## La2NiPt [Amm2]
r2SCAN results
nearest neighbours (Ni–Pt): 2.87 Å
nearest neighbours (La–Ni): 3.03 Å
nearest neighbours (La–Pt): 3.04 Å